According to r2SCAN+D4, the (100) surface of HfTaSe4 (C2/m) has a γ_surf of 0.13 J/m². At the r2SCAN level, Zr3GeN2(10-11) (#194) shows a γ_surf of 1.73 J/m². At the r2SCAN+rVV10 level, a neutral vacant Cd site in Cd2Mg2Te3Se (#5) shows a change in total cell magnetization due to one vacancy of 0.00 Bohr magnetons. According to r2SCAN, TiSr2O4(111) (#55) (remark: the crystal distorts in a learned potential) has an electron affinity χ from a semilocal functional of 0.67 eV and a semi-local DFT ionization potential (IP) of 3.74 eV. At the r2SCAN level, CaV2O6 (C2/m) shows a total magnetic moment per atom of 0.00 μB/atom. According to r2SCAN, SnZrMg2(001) (#129) has an electron work function of 3.82 eV. According to r2SCAN, an O interstitial in V3Ta2C4 (#12) has an E_bind (single O interstitial) of 3.28 eV, a partial atomic volume of a single added O atom of 4.2 Å3 and a change in total cell magnetisation on addition of one oxygen atom of 0.00 Bohr magnetons. At the r2SCAN+rVV10 level, In2CuPSe2 (#119) shows an elongation of the equilibrium crystal shape of 1, a Wulff shape flatness of 1.79, a Wulff area ratio A_{hkl}/A_total for the dominant form of 34 %, an area-averaged γ of the equilibrium crystal shape (ECS) of 0.58 J/m², an energy of formation for a particle 5 nanometres in size of -0.348 eV/atom and a Wadell sphericity of the Wulff polyhedron of 0.865. At the r2SCAN, against HSE06's band edges level, Lu incorporated on the Ta sublattice in Ta6BaO16 (#38) shows a donor transition level below the conduction band minimum of 3.11 eV, an acceptor energy level EA measured from the top of the valence band of 0.59 eV and a trap depth of the deepest defect level, relative to the nearest band edge of 0.61 eV. At the r2SCAN level, Ni5Ge3(001) (#15) (spin-restricted) shows an electron work function of 4.79 eV. At the HSE06 level, ThBa2O4 (#55) shows a theoretical Eg^dir of 4.69 eV and a theoretical band gap in the presence of spin-orbit coupling of 4.30 eV. According to r2SCAN+rVV10, Cs2Pd3Se4 (Fmmm) has a total magnetic moment per atom of 0.00 μB/atom. At the an estimate of Ce³⁺'s light (r2SCAN+U ΔSCF and a learned potential's force constants) level, PbCa3Se4 (#166) shows a Ce(III) luminescence Stokes shift (est.) of 0.12 eV and an estimated FWHM of each of the two Ce³⁺ emission bands at 300 K of 136 meV. At the r2SCAN level, Ag9Cu (#12) shows a G-modulus of 32 GPa and an E of 86 GPa. At the r2SCAN+rVV10 level, Nd5Te7(001) (#12) shows a γ_surf of 0.54 J/m². At the r2SCAN level, Ti2Si2O7 (C2/m) shows a theoretical bandgap energy of 1.06 eV. At the r2SCAN level, IrMoTa2(100) (#131) shows an Ead (intact CH4, r2SCAN) of -0.16 eV. According to HSE06, AgZnInTe3 (I-42d) has a total magnetic moment per atom of 0.00 μB/atom. At the the study of a defect in DD-RSH-CAM (in r2SCAN+rVV10's lattice) level, a vacant I site in vacancy-ordered double perovskite HfCs2I6 shows a depth of the deepest CTL from the closest band edge (DD-RSH-CAM functional) of 1.00 eV and a donor ionization energy of the anion vacancy relative to the conduction band edge from DD-RSH-CAM of 1.00 eV. According to r2SCAN, Cu3Ta4(11-20) (#191) has a γ_surf of 2.67 J/m². According to rev-vdW-DF2, ZnAuCs2 (#160) has a crystallographic density Dx of 4.76 g/cc, an E_compound − E_competing phases of 23 meV per atom and a Fermi-level density of states of 0.61 per eV per atom. At the r2SCAN+rVV10 level, Cs2OHCl (#11) shows a volume of 27.3 Å³/atom. According to r2SCAN, melilite-type Ga2Ca2GeO7 has a total magnetic moment per atom of 0.00 μB/atom. At the r2SCAN, against HSE06's band edges level, a Fe interstitial in GaIn3O6 (#148) shows a trap depth of the deepest defect level, relative to the nearest band edge of 1.02 eV.